First-principles data

Task: estimate the DFT-HSE06 result for Pt on Zr's site in monoclinic ZrO2 (P21/c) (charge -1, spin 1/2, about C1 symmetry, nucleus: Zr with 7 O at 1.99 to 2.32 Å, 3.97 Å from the atom with the most spin) (remark: hardly checked against measurements for such a metal; this charge is never the stable one; the isotropic part lacks core polarization).
Answer: ⁹¹Zr anisotropic hyperfine coupling constant b (A∥ = a + 2b) -1.28 MHz

Task: estimate the PBEsol on HSE06 geometries result for Ta_{Hf}-Al_{Zr} in ordered Hf0.5Zr0.5O2 (Pc, #7) (polar orthorhombic phase, Hf and Zr in alternate (001) planes, charge -1, spin 1/2, about C1 symmetry, nucleus: Zr with 7 O at 2.05 to 2.31 Å, 3.43 Å from the atom with the most spin) (remark: hardly checked against measurements for such a metal; the isotropic part lacks core polarization).
Answer: ⁹¹Zr anisotropic hyperfine coupling constant b (A∥ = a + 2b) 0.40 MHz